First-principles data

Bi(HSeO3)(SeO3) in Cc, tin incorporated on the bismuth sublattice by HSE => (1+/1-) charge transition level above the VBM 2.60 eV, (1+/1-) charge transition level below the CBM 2.27 eV